First-principles data

* m-HfO2, Al–In defect pair (AlHf–InHf), charge -1, spin 1/2, about C1 symmetry, nucleus: Hf with 7 O at 2.07 to 2.21 Å, 3.13 Å from the atom with the most spin: r²SCAN on HSE06 geometries (remark: this charge is never the stable one) net spin on the atom (in its Voronoi cell) -0.004 electrons